Calculated properties

crystal & space group & system & functional & remark & isotropic ²⁹Si hyperfine parameter A_iso [MHz] & anisotropic ²⁹Si hyperfine constant b (A∥ = a + 2b) [MHz] \\
\hline
diamond cubic Si & Fd-3m & Ni on Si's site, charge +1, spin 1/2, about C3v symmetry, nucleus: Si with 4 Si at 2.35 to 2.36 Å, 5.87 Å from the atom with the most spin, mean of 3 alike & DD-PBE0 on HSE06 geometries & sensitive to the k-mesh; the isotropic part lacks core polarization & -12.6 & -4.00 \\